[DFT (LDA)] hexagonal KGeAsCl₂ in P6̄m2, at 1.5 GPa: near-Fermi-level density of states (DOS, window half-width ≈ 0.2 eV) = 1.044 states/eV per atom
[DFT (LDA)] CuIrAl in Pmmm: near-Fermi-level density of states (DOS, window half-width ≈ 0.2 eV) = 0.360 states/eV per atom, average vF = 7.962 10⁵ m/s